When the Mo_B defect in cubic boron monoarsenide (#216) (within the relaxation time approximation at 300 K, 1 × 10^20 defects per cm^3, each with charge +1 and 2 unpaired electrons, no scattering by free carriers) is calculated with HSE06 (partly with r2SCAN force constants) + T-matrix and Boltzmann transport (remark: the same calculation in r2SCAN missed its lab check on dopants that give free carriers; leaves out scattering by the defect's spin or reorientation; from a small supercell, whose images affect the defect strongly), the phonon frequency at 50% cumulative lattice thermal conductivity is 3.5 THz and the phonon mean-free-path threshold below which 50% of heat conduction occurs is 140 nm.
When a single Ru adatom at a square-microfacet (A-type) step on Ru(0001) with Mg occupying every third site along its edge is calculated with r2SCAN+rVV10 (remark: the adatom is metastable, as it's lower once it enters or rearranges the surface; the slab's magnetism may be an artefact; the added element's arrangement is assumed), the energy at the lower step edge relative to the terrace is -1.137 eV.
When a slab model of the antipolar orthorhombic Pbca Hf0.5Zr0.5O2 (011) surface (free-standing, 3 cation layers) (clean slab, Hf and Zr on alternating planes, indexed to a 10.0 × 5.2 × 5.1 Å bulk cell) is calculated with LDA on r2SCAN+rVV10 geometries (remark: not checked against measurements; the film left that phase as it relaxed, and what it became depends on the search), the surface excess energy per unit area relative to the parent crystal, averaged over both sides is 1.665 J/m², the energy difference E − Em (m: bulk monoclinic P21/c phase) is 1291.9 meV per cation and the unsigned vacuum potential jump ΔV_vac between opposite faces is 0.58 eV.
When the gas-phase dissociation MoCp(allyl)(CO) → MoCp(CO) + allyl is calculated with B2GP-PLYP-D3(BJ)//ωB97X-D3(BJ) (remark: not checked against measurements; a ground state's spin is unsure; spin-contaminated), the bond dissociation energy at 0 K is 3.62 eV.